K2Mg2Si2O7 (space group P-31m)
functional: MACE-MPA-0 (machine-learned potential)
volume: 11.8 Å³ per atom

Zn$_3$SnSe$_4$ (space group I$\bar{4}$2m)
functional: LDA
formation energy: -0.45 eV per atom

RaPdO$_2$ (space group Cmcm), substitutional P impurity at the O site, 1 out of 16
functional: r2SCAN
theoretical gap between filled and empty levels: 0.132 eV

ZrTa$_3$Ga$_2$(110) slab (space group Fmm2), 4.5 Å slab
functional: r2SCAN
work function: 4.01 eV

Cs$_2$TeCl$_4$Br$_2$(101) slab (space group I4/mmm), 12.2 Å slab
functional: PBEsol
ionization potential: 5.92 eV

ZrIr2In (space group P4/mmm), Ta substituting for Zr, 1 in 8
functional: r2SCAN
density of states within about 0.4 eV of the Fermi level: 0.365 states/eV per atom

indium phosphide (InP), substitutional Sb impurity at the In site, 1 out of 16
functional: PBEsol
substitution energy: 1.99 eV

HfCo6Si6 (space group P6/mmm)
functional: PET-OMat-S (machine-learned potential)
formation energy: -0.58 eV per atom

Pb$_5$CdS$_6$(010) slab (space group C2/m), 12.3 Å slab
functional: SCAN
theoretical smallest direct gap: 1.649 eV

cobalt chromate (CoCrO$_4$) (space group Cmcm)
functional: r2SCAN
net magnetic moment: 0.50 μB per atom

Ta$_2$WMoSe$_8$ (space group P3m1), substitutional S impurity at the Se site (site 1 of 8), 1 out of 24
functional: rVV10
density of states within about 0.4 eV of the Fermi level: 0.380 states/eV per atom

RhNiCuZn(110) slab (space group F$\bar{4}$3m), 6.1 Å slab
functional: PBEsol
surface energy: 1.97 J/m²

Ti$_3$Sn (space group Pm$\bar{3}$m), substitutional Lu impurity at the Sn site, 1 out of 8
functional: HSE06
density of states within about 0.4 eV of the Fermi level: 0.883 states/eV per atom

NiAgCu$_2$(100) slab (space group I4/mmm), 7.5 Å slab
functional: WC
work function: 4.54 eV

Ba$_2$Sr$_2$CuAgSb$_2$ (space group P$\bar{4}$m2)
functional: HSE06
theoretical band gap: 0.43 eV

EuBrI (space group Pnma), neutral Br vacancy, 24-atom cell
functional: HISS
theoretical gap between filled and empty levels: 0.738 eV
net spin moment of the cell: 57 μB
largest spin moment on one atom: 7.025 μB

Au$_8$AgIn$_2$ (space group Immm), neutral Ag self-interstitial, supercell of 33 atoms
functional: WC
density of states within about 0.4 eV of the Fermi level: 0.309 states/eV per atom

Li$_2$ZnSiS$_4$ (space group I$\bar{4}$)
functional: PBEsol
theoretical smallest direct gap: 3.321 eV

NiTi(010) slab (space group Pnma), 8.1 Å slab
functional: r2SCAN
mean distance to the nearest neighbour: 2.405 Å
distance between the film's outermost nuclei: 5.983 Å
shortest distance between two atoms: 2.365 Å

MnAl3 (space group Fmmm)
functional: LDA
density of states within about 0.4 eV of the Fermi level: 0.554 states/eV per atom
spin polarisation near the Fermi level: -25.24 %
largest spin moment on one atom: 1.656 μB

Ca$_2$MgCu$_3$As$_4$ (space group C222)
functional: LDA
density of states within about 0.4 eV of the Fermi level: 0.139 states/eV per atom

CaCu$_2$Al$_2$(100) slab (space group I4/mmm), 4.1 Å slab
functional: PBEsol
surface energy: 1.19 J/m²

Ti$_2$AlO$_5$ (space group Cmcm)
functional: optPBE-vdW
remark: doubtful: it includes the strain energy of another functional's geometry
formation energy: -3.21 eV per atom

BaMgAgGa (space group R3m), neutral Ba interstitial, 32-atom cell, from the pure elements
functional: r2SCAN
remark: doubtful
formation energy: 1.76 eV